The (10-12) surface of CaAgBi (space group P63mc) (ending in Ag over Bi and 2 Ca) was studied in r²SCAN+rVV10, where its work function φ equals 3.43 eV.
Within r²SCAN, the (100) facet of PaPt5 (space group #216) (top layer 2 Pt, then Pa) is found to have a work function φ of 4.95 eV.